Simulation summary

r2SCAN+rVV10 predicts that a freestanding anatase (I41/amd) TiO2 (101) slab with 6 cation layers (2×1 cell, bare, 1 Ca_Ti + 1 V_O per 39 Å² cell, dopants in the second cation layer) (remark: not checked against measurements) has a mean change on doping in the bond vectors of cation layer 1, counted from the face near the dopants of 0.12 Å, a mean change on doping in the bond vectors of cation layer 2, counted from the face near the dopants of 0.58 Å, a mean change on doping in the bond vectors of cation layer 3, counted from the face near the dopants of 0.09 Å, a mean change on doping in the bond vectors of cation layer 4, counted from the face near the dopants of 0.03 Å, a mean change on doping in the bond vectors of cation layer 5, counted from the face near the dopants of 0.02 Å and a mean change on doping in the bond vectors of cation layer 6, counted from the face near the dopants of 0.01 Å.